Computed values

One H2O molecule in amorphous SiO2 of low density (at one cell's bottleneck, centred 3.12 Å from the nearest atom of the undisturbed glass, closest contact H to O 2.25 Å) was studied in r²SCAN+rVV10 (remark: the glass is a bond-switching model; a lower path may be missing), where its length of the diffusive jump over the energy barrier equals 3.6 Å, its largest shift in position of a glass atom from before to after the hop equals 0.1 Å, its ΔE‡ for that one hop from the shallower to the deeper site (coarser settings) equals 0.08 eV and its E<sub>m</sub> of that single hop from its lower-energy site (coarser settings) equals 0.08 eV.

the elementary step HCOOH* + * → HCO* + OH* on Mo(111) was studied in RPBE//rev-vdW-DF2, where its activation energy from the adsorbed reactant equals 0.08 eV and its saddle-point energy with respect to the gaseous reactant equals -0.82 eV.

Within hybrid DFT (HSE06), an adatom of Sc on free-standing monolayer 2H-WSe2 (remark: the same atoms are lower as another defect; not checked against measurements) is found to have a q = 0 formation energy w.r.t. hcp Sc of 2.78 eV.

An O atom (bonded to 2 In, 1 Ga and 1 Zn; 3.39 Å from the defect) (the lower in coupling of 2 such) at an O vacancy (charge 0; the missing O was bonded to 1 In, 1 Ga and 2 Zn; nearest metals In at 1.7 Å, Zn at 1.9 Å, Zn at 2.1 Å, Ga at 2.6 Å and In at 3.3 Å) in am-InGaZnO<sub>4</sub> was studied in DFT (r2SCAN) (remark: such values missed their lab check; a learned potential made the glass), where its ¹⁷O C_Q equals -2.75 MHz and its electric-field-gradient (EFG) asymmetry η equals 0.42.

The reaction O-H* + Ru(tmm)(CO)3 → O-Ru(CO)3(tmm·H)* (Ru(tmm)(CO)3 = tricarbonyl(trimethylenemethane)ruthenium) at a full inhibitor layer of (dimethylamino)trimethylsilane (bound by SiMe3(NMe2) + H* → SiC3H9* + C2H7N; 2.5 per nm²), less one molecule per cell, on amorphous Si<sub>2</sub>N<sub>2</sub>O (1.7 NH<sub>2</sub>/nm², 3.4 OH/nm², 3.4 NH/nm²) (simulation cell cross-section 1.18 nm²) was studied in HSE06-D3(BJ)//r²SCAN+rVV10 (remark: not checked against measurements; its edge-sharing tetrahedra may be unusually reactive; one patch of a glass that a learned potential made; the slab has a lower form), where its transition-state energy relative to the separated reactants equals 1.73 eV, its reaction barrier from the adsorbed state equals 2.37 eV, its ΔE‡ shift of the TS level by the inhibitor (inhibited − uninhibited, best site on each) equals 1.37 eV and its adsorbed-product state energy with respect to the isolated reactants equals 0.59 eV.

Within r²SCAN+rVV10, one CO molecule in Si<sub>30</sub>C<sub>10</sub>O<sub>55</sub>H<sub>30</sub> supercell representing OSG (SiCOH) with 1 terminal methyl per 3 Si (at one cell's bottleneck, in a ring of 12 Si and 12 O atoms, centred 1.68 Å from the nearest atom of the undisturbed glass, closest contact O to H 2.33 Å, at the transition state) (remark: the glass is a bond-switching model) is found to have a highest harmonic frequency from the guest-only partial Hessian of 2160 1/cm, a 2nd largest harmonic wavenumber of the guest species with the host immobilized of 270 1/cm, a harmonic vibrational frequency of the guest's 3rd highest mode with the glass atoms frozen of 170 1/cm, a guest harm. vib. freq. (4th highest, glass fixed) of 160 1/cm and a guest harm. vib. freq. (5th highest, glass fixed) of 140 1/cm.

Within DFT (r2SCAN), Cl solute atom in the Σ9 (114)/[1-10] symmetric tilt GB of face-centred cubic Cu (one solute per 1.08 nm² of GB, occupying the Cu site that is most compressed) (remark: this method missed its lab check) is found to have a solute segregation energy, referenced to a substitutional site in bulk Cu (negative values favour segregation) of -0.21 eV.

Within HSE06 ΔSCF on r²SCAN geometries, the In<sub>Si</sub> defect in 4H-SiC (4H polytype, charge -1, on the Si site with 4 C at 1.89 to 1.90 Å, atom: C with 3 Si at 1.83 Å and 1 In at 2.12 Å, 2.1 Å from the defect) (remark: such values missed their lab check) is found to have a C 1s core-level shift relative to the same site in the perfect crystal of -1.07 eV and a C 1s core-level binding energy shift relative to the average over C sites in the perfect crystal of -1.04 eV.

Within ωB97X-D3(BJ), the gas-phase reaction RuO4 + B(OH)(OSiH3)2 → RuO3(OB(OSiH3)2)(OH) (second reactant: a molecular model of boron's hydroxyl; surface modeled: silica) (remark: a species has a lower, rearranged form) is found to have a product H-O distance for the bond that was broken of 1.97 Å, a H-O Mayer BO (cleaved bond, product) of 0.00, a newly formed Ru–O bond distance in the product of 1.99 Å, a Mayer bond order of the new Ru-O bond in the product of 0.66, a newly formed H–O bond distance in the product of 0.97 Å and a Mayer bond order of the new H-O bond in the product of 0.93.

Within r²SCAN on r²SCAN+rVV10 geometries, an O atom (bonded to H and C, and to Rh of the surface) of intact adsorbed EtOH on clean (111) surface of rhodium (surface coverage 1.01 nm⁻²) is found to have an initial-state Bader charge of O (no core hole) of -1.16 e, a final-state Bader charge of O, including the core-hole charge of -0.82 e and an adsorbate's uptake of Bader electrons in response to core ionisation (overstates the charge transfer) of 0.44.

Within transition-state theory on optB88-vdW//r²SCAN+rVV10 (no better than guessing on published processes), the initial uptake of bis(ethylbenzene)molybdenum after the inhibitor butanal (100 Pa; a full layer wherever it stays) on TiN(100) (bare) versus OH-terminated a-SiO<sub>2</sub> at 4.1 per nm² (precursor pressure of 10 Pa) (remark: r2SCAN+rVV10 missed its lab check on sticking probabilities; first steps on ideal surfaces, not a film's selectivity; one patch of a glass that a learned potential made; the limits are for a further step that takes 1 s or no time; the slab has a lower form; this approach missed its lab check on selectivity; uptake on SiO2 is rough; uptake on TiN(100) is rough) is found to have a lower bound of log10 of the TiN(100)-to-SiO<sub>2</sub> uptake-rate ratio at 150 °C of -51.1, a lower bound of log10 of the TiN(100)-to-SiO<sub>2</sub> uptake-rate ratio at 250 °C of -40.4, a lower bound of log10 of the TiN(100)-to-SiO<sub>2</sub> uptake-rate ratio at 350 °C of -33.9, an upper bound on log10(r_TiN(100)/r_SiO<sub>2</sub>) at 150 °C of -48.0, an upper bound on log10(r_TiN(100)/r_SiO<sub>2</sub>) at 250 °C of -36.1 and an upper bound on log10(r_TiN(100)/r_SiO<sub>2</sub>) at 350 °C of -28.1.

Within ωB97M-V//ωB97X-D3(BJ), the gas-phase dissociation Ni(MeCp)⁺ → Ni⁺ + MeCp (remark: not checked against measurements; unsure, as CCSD(T) disagrees; a ground state's spin is unsure) is found to have a D(0 K) of 3.58 eV.

Within transition-state theory on HSE06-D3(BJ)//r²SCAN+rVV10, tricarbonyl(trimethylenemethane)ruthenium adsorbed on a full inhibitor layer of butanethiol (bound by BuSH + OH* → C4H9S* + H2O; 2.7 per nm²), less one molecule per cell, on amorphous TiO2 with 4.1 OH per nm² (1.46 nm² cell) (remark: not checked against measurements; one patch of a glass that a learned potential made; with estimated vibrations) is found to have a k<sub>B</sub> T² d ln k<sub>des</sub>/dT for molecular desorption at 250 °C of 0.58 eV, a log10 k<sub>des</sub> (k<sub>des</sub> in s⁻¹) for desorption of the intact molecule at 150 °C of 10.7, a log10 k<sub>des</sub> (k<sub>des</sub> in s⁻¹) for desorption of the intact molecule at 250 °C of 12.0 and a log10 k<sub>des</sub> (k<sub>des</sub> in s⁻¹) for desorption of the intact molecule at 350 °C of 12.9.

Cu on Zn's site next to N on O's site in wurtzite ZnO (P63mc) (charge +2, spin 1, about Cs symmetry, nucleus: Cu with 2 O at 1.85 Å and 1 N at 1.87 Å, part of the defect, 1.87 Å from the atom with the most spin) was studied in hybrid DFT (HSE06) (remark: transition-metal guests' couplings missed their lab check; the orbital term is left out, and may be large), where its ⁶³Cu anisotropic HFCC T with A∥ = A<sub>iso</sub> + 2T equals -112 MHz.

Hf<sub>0.5</sub>Zr<sub>0.5</sub>O<sub>2</sub> (polar orthorhombic Pca2₁) doped with Y on 6.25% of the cation sublattice and charge-balanced by vacancies on 1.56% of O sites ((111) film, -1% biaxial strain, Hf<sub>15</sub>Zr<sub>15</sub>Y<sub>2</sub>O<sub>63</sub> SQS cell, homogeneous polarization switching via Pbcm with O crossing the cation planes) was studied in DFT (r2SCAN) (remark: the same calculation in r2SCAN+rVV10 missed its lab check; real films switch at far lower fields), where its forward-switching intrinsic E<sub>c</sub>, from the steepest gradient of the energy–polarization path equals 17.4 MV/cm and its intrinsic coercive field from the maximum slope of the switching path, backward equals 16.5 MV/cm.

Within scalar-relativistic r²SCAN, the lithium–sulfur neutral-atom pair in isolation (different orbitals for different spins, lowest state found) is found to have a ⟨S²⟩ at 0.25 Å of 0.75, a ⟨S²⟩ at 0.3 Å of 0.75, a ⟨S²⟩ at 0.35 Å of 0.75, a ⟨S²⟩ at 0.4 Å of 0.75, a ⟨S²⟩ at 0.45 Å of 0.76 and a ⟨S²⟩ at 0.5 Å of 0.76.